Simulation summary

2×1-reconstructed Si0.5Ge0.5(100) surface, one H per dimer atom, etch step (*Ge)SiF3 + HF(g) → *GeH + SiF4(g) (HF breaking the last Si-Ge back bond; once the site has reacted with 2 HF), Si site with initial d(Si–F) = 1.58, 1.59, 1.59 Å and d(Si–Ge) = 2.37 Å, 1.22 nm² supercell by transition-state theory on r²SCAN+rVV10 (remark: this method missed its lab check on barriers; one random arrangement of the alloy) -> log10 of the rate per vacant site in s⁻¹ for barrier crossing from the gas phase, 1 Torr and 25 °C -15.0, log10 of the rate per vacant site in s⁻¹ for barrier crossing from the gas phase, 1 Torr and 250 °C -7.5, log10 of the rate per vacant site in s⁻¹ for barrier crossing from the gas phase, 1 Torr and 600 °C -3.4, log10 k (k in s⁻¹) at 25 °C, starting from the adsorbed state -9.8, log10 k (k in s⁻¹) at 250 °C, starting from the adsorbed state -0.6
gas-phase dissociative ionization e⁻ + Si(OMe)(OEt) → Si(OMe) + OEt⁺ (rearranged) + 2 e⁻ by CCSD(T)//ωB97X-D3(BJ) (remark: not checked against measurements) -> thermodynamic threshold energy at 0 K 11.13 eV
Si3N4 in P63/m, β-Si3N4-type structure, in compression along [0001], other stresses relaxed by DFT-r2SCAN (remark: past the first instability in r2SCAN) -> min. Si-N distance at max. stress (neighbors defined at zero strain) 1.61 Å, longest Si-N distance at maximum stress among pairs that are neighbours in the undeformed lattice 1.75 Å
SiCl3 adsorbed on Si-terminated IrSi(011) (axes b < a < c) by rev-vdW-DF2 (remark: this method missed its lab check; some starts fell apart, so it may be short-lived) -> formation energy E_f with respect to gaseous HCl, SiH4 and H2 -3.93 eV
gaseous SO2H2, name: dihydridodioxosulfur by ωB97M-V//ωB97X-D3(BJ) (remark: not checked against measurements; the ion is at best metastable) -> adiabatic ionisation potential (AIP) 11.68 eV, anion VDE 1.57 eV
gaseous RuI3, name: ruthenium triiodide by PBE0-D3(BJ)//ωB97X-D3(BJ) -> sextet energy relative to the quartet (without ZPE) 0.15 eV, ΔEel(quartet → doublet) 0.42 eV
5-atom Rh cluster on θ-TaN(0001) terminated by one monolayer of NH in the next N positions, unreacted adsorbed state by RPBE (remark: the same calculation in r2SCAN+rVV10 missed its lab check; a lower flat form between the capping groups may have been missed; an idealized termination) -> energy of the heaped or upright form less the flat-lying form -1.46 eV
reaction Ta(SiH3)Cl4⁺(g, rearranged) → Ta(SiH3)Cl3(g) + Cl⁺(g) by ωB97M-V//ωB97X-D3(BJ) (remark: not checked against measurements) -> energy change on dissociation at 0 K 8.91 eV